Computed values

r2SCAN gives TaReIrAl [F$\bar{4}$3m] a net spin moment of 0.0 μ_B/atom.

RPBE gives a (111)-oriented half-Heusler NiZnSb surface an energy of adsorption of COOH (GGA-RPBE) of -0.80 eV, an energy of adsorption of HCOO (GGA-RPBE) of -1.35 eV and a RPBE adsorption energy difference (COOH minus HCOO) of 0.55 eV.

HSE06 gives AlCrO$_3$ [R3c] a calculated band gap E$_g$ of 4.8 eV.

r2SCAN predicts that NiPt$_3$Zn$_4$ [I4/mmm] has a modulus of rigidity of 71 GPa and an elastic modulus (E) of 188 GPa.

HSE06 gives Li6LaYAs4 [P-3m1] a calculated min. direct gap of 1.47 eV and a calculated band gap including spin-orbit coupling of 0.62 eV.

r2SCAN predicts that W5Ge3 [P4/nmm] has a cell volume per atom of 15 Å³ per atom.

r2SCAN+rVV10 predicts that Dy$_3$CdO$_2$(BH$_4$)$_2$Br$_4$F [P3] has a cell volume per atom of 15 Å³ per atom.

r2SCAN predicts that NiZnSi [P4/nmm] has a bulk modulus B of 129 GPa.

r2SCAN predicts that Ca$_3$Ga$_2$Sn$_3$O$_{12}$ [I4$_1$/acd] has a crystallographic density D$_x$ of 5.22 g/cm3, a formation energy with respect to competing phases of 10 meV per atom and a cohesion energy of 5.19 eV/atom.

LAK predicts that Si$_3$P$_4$ [I$\bar{4}$2m] has a formation energy of -0.1 eV/atom.

r2SCAN+rVV10 predicts that SrSiF [R$\bar{3}$m] has a crystallographic density D$_x$ of 3.76 g/cm3, a formation energy with respect to competing phases of 43 meV per atom and a cohesion energy of 4.87 eV/atom.

r2SCAN gives HgCrMo$_6$Si$_{14}$N$_{28}$ [P$\bar{6}$] a net spin moment of 0.0 μ_B/atom.

r2SCAN gives Ba$_2$BeAl$_2$Si$_3$O$_{12}$ [R3] a net spin moment of 0.0 μ_B/atom.

r2SCAN gives a (10$\bar{1}$4)-oriented Al$_4$C$_3$ surface [R$\bar{3}$c] an ionisation energy of 3.5 eV.

HSE06 predicts that FrLiAl$_4$Sb$_2$Te$_4$ [C2] has a calculated band gap E$_g$ of 2.1 eV.

r2SCAN gives Sc4Hf3ZrFe16 [R3m] a formation energy of -0.2 eV/atom.

r2SCAN predicts that V$_{18}$Si$_{18}$As$_{17}$Te [Cmm2] has a cell volume per atom of 14 Å³ per atom.

r2SCAN predicts that LiSr$_7$Ir$_{16}$O$_{48}$ [P31m] has a modulus of rigidity of 37 GPa and an elastic modulus (E) of 98 GPa.

r2SCAN gives YScSiS [Cmcm] a modulus of rigidity of 64 GPa and an elastic modulus (E) of 159 GPa.

HSEsol predicts that (NH$_4$)$_3$NaSn$_4$F$_{12}$ [P1] has a formation energy of -1.6 eV/atom.

r2SCAN+rVV10 predicts that Cs3Sn2Cl7 [I4/mmm] has a cell volume per atom of 36 Å³ per atom.

r2SCAN gives the (010) surface of Zr6Ni7Sn6 [C222] a surface energy γ of 1.9 J/m^2.

G0W0 with spin-orbit coupling predicts that CdAl2O4 [Pnma] has a calculated band gap E$_g$ of 5.2 eV.

r2SCAN predicts that Ni$_2$RuRe$_3$O$_{12}$ [Cmmm] has a cell volume per atom of 11 Å³ per atom.

r2SCAN+rVV10 gives RuTeSe [P2$_1$3] a cell volume per atom of 20 Å³ per atom.

HSE06 predicts that In$_2$Cr$_3$O$_{12}$ [P2$_1$/c] has a calculated band gap E$_g$ of 4.0 eV.

As measured, ZrIrSi (Pnma) has a band gap of 0 eV (C37 (Co2Si type), a metal, no gap). r2SCAN predicts that ZrIrSi [Pnma] has a calculated band gap E$_g$ of 0.0 eV.

HSE06 predicts that K$_2$MgSiO$_4$ [Pca2$_1$] has a calculated min. direct gap of 5.88 eV.

r2SCAN predicts that ordered RbCuTe$_{0.5}$S$_{0.5}$ [P2$_1$/m] has a cell volume per atom of 32 Å³ per atom.

r2SCAN predicts that Al2TaN4H2 [R-3m] has a formation energy of -1.1 eV/atom.

HSE06 predicts that BiV$_3$O$_9$ [P2$_1$] has a calculated min. direct gap of 3.94 eV and a calculated band gap including spin-orbit coupling of 3.74 eV.

r2SCAN+rVV10 predicts that a (11$\bar{2}$0)-oriented ordered Ga$_{0.2}$Al$_{0.8}$N surface [R3m] has an ionisation energy of 5.8 eV.